compound	symmetry	case	theory	result
Sc2ZrCo	Pnma	-	r²SCAN	magnetic moment 0.00 μ_B/atom
Ge2SiO6	Ibam	-	QSGW	smallest direct gap from quasiparticle self-consistent GW 9.32 eV
Nb3SnH	Ama2	(011) slab	r²SCAN	surface energy per unit area 1.99 J/m^2
ScHfRh2	Fm-3m	-	r²SCAN	formation enthalpy -0.99 eV per atom
Pt7SnSi2	I4/mmm	(114) surface	r²SCAN	surface energy per unit area 1.61 J/m^2
NaMoO3	P21/c	-	r2SCAN+U	mean atomic volume 11.4 A^3/atom
LuTi2Ga4	I4/mmm	-	r²SCAN	magnetic moment 0.00 μ_B/atom
Y3Au4Si4	Immm	-	r²SCAN	formation enthalpy -0.79 eV per atom
CsZnScS3	Cmcm	-	r2SCAN+rVV10	density 3.82 g/cm^3; decomposition energy (negative if stable) -18 meV/atom; atomisation energy per atom 4.35 eV per atom
Sc4Ag3Zn	P4/mmm	neutral Sc vacancy	r²SCAN	change in total cell magnetization due to one vacancy 0.00 μB
CdGa2GeN4	I-42m	-	r²SCAN	r2SCAN electronic dielectric constant 5.99
Co2O3 (cobalt sesquioxide)	R-3c	NM calculation	r²SCAN	formation enthalpy -1.32 eV per atom
Cu2ZnSiTe2S2	C2	-	HSE06	calculated minimum direct band gap 1.78 eV
LuFe2	P63/mmc	-	r²SCAN	mean atomic volume 15.8 A^3/atom
rhombohedral Bi	R-3m	-	rev-vdW-DF2	magnetic moment 0.00 μ_B/atom
CaPtGe2	Immm	(001) slab	r²SCAN	surface energy per unit area 0.92 J/m^2